DFT results

La2GaN3 (C2/c, #15), antisite Ga on the La sublattice (Ga_La), at (0.24, 0.21, 0.85), Wyckoff 8f by DFT-HSE06 → trap level E_t − E_v (0/-2) 2.11 eV, trap depth E_c − E_t (0/-2) 0.52 eV
Ag2CdSnSeS3 (Cm, #8), N replacing Se (N_Se) by DD-RSH-CAM → trap level E_t − E_v (0/-1) 0.74 eV, trap depth E_c − E_t (0/-1) 0.75 eV
laurionite-type lead iodide hydroxide, H vacancy (V_H) by DFT-HSE06 → trap level E_t − E_v (+1/-1) 0.64 eV, trap depth E_c − E_t (+1/-1) 3.04 eV
antimony triselenide (C2/m, #12), Sn replacing Sb (Sn_Sb), 4i position, fractional coordinates 0.11, 0, 0.45 by DFT-HSE06 → trap level E_t − E_v (+1/-1) 0.18 eV, trap depth E_c − E_t (+1/-1) 0.65 eV
Sr3O(CO4) (I4/mcm, #140), S replacing O (S_O), Wyckoff position 16l (0.12, 0.62, 0.33) by r2SCAN with HSE06 band edges → trap level E_t − E_v (+3/+2) 0.62 eV
MgB2C2 (Cmce, #64), interstitial B (B_i) by r2SCAN with HSE06 band edges (remark: further charges may be stable) → trap level E_t − E_v (+3/+1) 0.68 eV, trap depth E_c − E_t (+3/+1) 1.22 eV, trap level E_t − E_v (+1/0) 0.98 eV, trap depth E_c − E_t (+1/0) 0.92 eV, trap level E_t − E_v (0/-1) 1.19 eV, trap depth E_c − E_t (0/-1) 0.70 eV
R-niobium(V) oxide, Nb vacancy (V_Nb) by r2SCAN with HSE06 band edges → trap level E_t − E_v (0/-1) 1.35 eV
CsTa3O6(SeO3)2 (P-3m1, #164), Cl replacing O (Cl_O), 6i position, fractional coordinates 0.49, 0.51, 0.82 by r2SCAN with HSE06 band edges → trap level E_t − E_v (+1/0) 3.18 eV, trap depth E_c − E_t (+1/0) 0.97 eV, trap level E_t − E_v (0/-1) 3.23 eV, trap depth E_c − E_t (0/-1) 0.92 eV
ε-silver vanadium oxide, C replacing O (C_O), 4i position, fractional coordinates 0.32, 0, 0.36 by DD-RSH-CAM → trap level E_t − E_v (+4/+3) 0.93 eV
arsenopyrite-type RhP2 (P21/c), interstitial H by DFT-HSE06 (remark: further charges may be stable) → trap level E_t − E_v (+1/-1) 0.48 eV, trap depth E_c − E_t (+1/-1) 0.34 eV
rhombohedral LAO, Hf replacing Al complexed with an O vacancy (Hf_Al–V_O) by PBE0 → trap level E_t − E_v (+3/+2) 3.23 eV, trap level E_t − E_v (+2/+1) 3.85 eV, trap level E_t − E_v (+1/0) 5.43 eV, trap level E_t − E_v (0/-1) 5.59 eV
MgZrN2 (R-3m, #166), Nb replacing Zr (Nb_Zr) by r2SCAN with HSE06 band edges → trap level E_t − E_v (+1/0) 2.04 eV, trap depth E_c − E_t (+1/0) 0.00 eV